According to rev-vdW-DF2, atomic H adsorbed on Ru/Si-terminated CsCl-type RuSi(110) precovered with 14.4 F per nm² (lateral cell area: 0.97 nm²) (remark: the surface itself rearranges; the layer rearranges into a lower form than its reference; an adsorbed state may be short-lived; the layer has a lower arrangement that the search missed; the search may have missed a lower arrangement of the layer; may include a further rebuilding of the surface; the layer is metastable) has a total net Bader charge summed over the adsorbate atoms of -0.16 e, a work-function difference between the surface with and without the adsorbate of -0.07 eV and a harmonic ν_max of the adsorbate of 1358 cm⁻¹.
At the rev-vdW-DF2 level, CH4 adsorbed on Ni/Si-terminated NiSi(111) precovered with 5.2 CH3 per nm² (1.16 nm² cell) shows a total net Bader charge summed over the adsorbate atoms of -0.01 e, a work-function difference between the surface with and without the adsorbate of -0.02 eV and a harmonic ν_max of the adsorbate of 3052 cm⁻¹.
According to rev-vdW-DF2, O3 on the hfac-covered Ru(0001) surface (1.3 hfac nm⁻²) (1.59 nm² cell, hfac: hexafluoroacetylacetonate) (remark: an adsorbed state may be short-lived; only a state on top of the layer, and a chemisorbed one may have been missed; it may split as it lands) has a total net Bader charge summed over the adsorbate atoms of -0.17 e, a work-function difference between the surface with and without the adsorbate of 0.37 eV and a harmonic ν_max of the adsorbate of 1110 cm⁻¹.
At the r2SCAN+rVV10 level, the WF6/TiC(100) adsorption system with a bare substrate (non-dissociative adsorption, θ = 0.82 nm⁻²) (remark: at best metastable, as a reacted form is lower in r2SCAN+rVV10) shows a q_ads (Bader, net) of -0.92 e and a ΔΦ_ads of 1.23 eV.